DFT results

- 2H-molybdenum disulfide, Mo-site vanadium: r2SCAN+rVV10 with HSE06 band edges transition level above valence band (0/-1) 0.09 eV